Computed values

the study of adsorption in HSE06+D4 (starting from r²SCAN's structures) gives the (100) face of Cd2Zr3O8 (#12) an adsorption energy of F by HSE06+D4 of 2.47 eV.
the study of adsorption in HSE06+D4 (starting from r²SCAN's structures) predicts that the (001) face of perovskite CaHfO3 (slab: large) has an adsorption energy of F by HSE06+D4 of 0.39 eV.
the study of adsorption in HSE06+D4 (starting from r²SCAN's structures) gives the (0001) face of SrZrO3 (#148) an adsorption energy of F by HSE06+D4 of 1.42 eV.